Computed values

Task: estimate the r2SCAN with HSE06 band edges result for a missing S atom in hexagonal gallium sesquisulfide (site 6a at 0.0 0.35 0.87) (remark: further charges may be stable).
Answer: ZPL of the conduction-band-to-defect transition (initial charge state +2) 1.51 eV, reorganisation energy λ for electron capture by a centre of charge +2 1.12 eV, mean phonon energy of the q → q − 1 electron-capture transition with q = +2 15 meV, lower bound on the electron–phonon coupling strength (Huang–Rhys S) for electron capture at defect charge +2 75.8 and classical electron capture barrier for charge state +2 0.03 eV

Q: What does r²SCAN give for the Al2GaP3 (010) surface [Cc, monoclinic] (top layer GaAlP2, then Al2P2, from the bulk band edges)?
A: The VBM depth below vacuum is 5.80 eV.

Task: estimate the r2SCAN with HSE06 band edges result for GaAl2N3 [Cc].
Answer: p-type pinning level above the valence band edge 0.30 eV and n-type Fermi-level limit below the conduction band edge -0.58 eV

Task: estimate the r2SCAN+rVV10 result for the SnHgAg2Se4 (110) surface [Pmn21, orthorhombic] (top layer HgSe, then AgSe).
Answer: mean in-plane tensile surface stress -0.1 N/m

Task: estimate the r2SCAN+U result for a random mixed crystal of Ni0.25Fe0.75WO4 [P2/c, monoclinic].
Answer: enthalpy of formation -2.02 eV/atom

Q: What does r2SCAN+rVV10 with HSE06 band edges give for a missing Mo atom in ordered MoSe1.5S0.5 [P3m1, trigonal] (site 1b at 1/3 2/3 0.49, in the growth that favours it most)?
A: The E_f(q = +2, EF = E_VBM) is 3.97 eV, the E_f(q = +1, EF = E_VBM) is 3.48 eV, the E_f(q = 0, EF = E_VBM) is 3.63 eV, the E_f(q = -1, EF = E_VBM) is 4.16 eV, the E_f(q = -2, EF = E_VBM) is 5.18 eV and the E_f(q = -3, EF = E_VBM) is 6.52 eV.

Task: estimate the r²SCAN result for the Ga3ZnRh4Ca2 (001) surface [P-4m2, tetragonal] (top layer Ca, then Rh).
Answer: workfunction 2.80 eV

Task: estimate the HSE06 result for the ZnCu2GeSe2S2 (100) surface [Fmm2, orthorhombic] (top layer a half layer of Cu2S2, then ZnGeSe2, from the bulk band edges).
Answer: electron affinity χ 4.79 eV

Q: What does r²SCAN give for the BeGeAsP (010) surface [Cc, monoclinic] (top layer GeAs, then BeP)?
A: The surface energy per unit area is 1.00 J m-2.

Task: estimate the r²SCAN result for the Heusler InZrAu2 (100) surface (top layer a half layer of Au, then ZrIn).
Answer: workfunction 4.51 eV

Q: What does r²SCAN give for the nickel digermanide (100) surface [Cmce, orthorhombic] (top layer 2 Ge, then Ni and, on the other side, top layer Ni, then 2 Ge)?
A: The mean specific surface energy is 1.30 J m-2 and the average tensile surface stress (τ11 + τ22)/2 is 2.4 N/m.

Task: estimate the r2SCAN with HSE06 band edges result for O-site F in paralstonite barium calcium carbonate (site 6g at 0.18 0.65 0.18).
Answer: ZPL of the conduction-band-to-defect transition (initial charge state 0) 3.28 eV, reorganisation energy λ for electron capture by a centre of charge 0 2.90 eV, mean phonon energy of the q → q − 1 electron-capture transition with q = 0 69 meV, lower bound on the electron–phonon coupling strength (Huang–Rhys S) for electron capture at defect charge 0 41.9 and classical electron capture barrier for charge state 0 0.01 eV

Q: What does r2SCAN with HSE06 band edges give for Se-site N in ordered Mg0.25Zn0.75Se [P-43m, cubic] (remark: further charges may be stable)?
A: The (0/−1) charge transition level above the VBM is 0.26 eV and the (0/−1) charge transition level below the CBM is 2.37 eV.

Q: What does r2SCAN with HSE06 band edges give for a H interstitial defect in DyBa2SbO6 [Fm-3m, cubic] (in the growth that favours it most)?
A: The E_f(q = +1, EF = E_VBM) is -1.30 eV and the E_f(q = -1, EF = E_VBM) is 6.77 eV.

Task: estimate the HSE06 result for a defect pair of a substitutional B impurity and a substitutional N impurity in diamond cubic silicon (remark: shallow levels aren't counted).
Answer: most positive stable net charge 0 e and most negative thermodynamically stable charge state -1 e

Q: What does r2SCAN+rVV10 give for the InSb3S6 (10-1) surface [P21/m, monoclinic] (top layer S (out of SbS), then In and S and, on the other side, top layer S, then Sb (out of SbS) and S)?
A: The mean specific surface energy is 0.18 J m-2 and the average tensile surface stress (τ11 + τ22)/2 is 0.0 N/m.

Task: estimate the PBE0 result for P on Si's site in Si2N2O [Cmc21].
Answer: metastable (−1/−2) charge transition level above the VBM 6.76 eV

Q: What does r²SCAN give for the (100) surface of Ba2IrPtZn6 [Fm-3m] (ending in IrPtZn4 over Ba2Zn2)?
A: The workfunction is 4.26 eV.

Task: estimate the HSE06 result for the Nb2Ba2O7 (130) surface [Cmc21, orthorhombic] (top layer O, then O and Ba, from the bulk band edges).
Answer: VBM depth below vacuum 6.55 eV

Q: What does r2SCAN+rVV10 give for the HgAg2GeTe2S2 (100) surface [C2, monoclinic] (top layer Ag, then Te, from the bulk band edges)?
A: The VBM depth below vacuum is 4.98 eV.

Task: estimate the r²SCAN result for the Ag2TbSi2 (101) surface [I4/mmm, tetragonal] (top layer a half layer of Tb, then Ag).
Answer: outward relaxation of surface Tb atoms relative to the slab center -0.42 angstrom

Q: What does r2SCAN with HSE06 band edges give for O-site Cl in karrooite (magnesium dititanate) (site 8f at 0 0.05 0.11) (remark: further charges may be stable)?
A: The zero-phonon line for hole capture in charge state 0 is 3.97 eV, the Franck-Condon shift dFC for capture of a hole by a center of charge 0 is 0.71 eV, the mean phonon energy ħω for hole capture at q = 0 is 82 meV, the lower-bound estimate of the Huang–Rhys parameter S for hole trapping in charge state 0 is 8.7, the classical barrier height Eb for nonradiative h⁺ capture at q = 0 is 3.71 eV and the PL band maximum ħω_max for radiative capture of a VBM hole in charge state 0 is 3.25 eV.

Task: estimate the r²SCAN result for Ir2MgO6 [P42/mnm, tetragonal].
Answer: calculated electronic band gap 0.00 eV

Task: estimate the r²SCAN result for the dilute limit of Ag doping in yuanjiangite (SnAu) (remark: it replaces Sn; with a chemical potential of -0.26 eV for the replaced atom).
Answer: ΔH_sol (elemental solute reference) 0.04 eV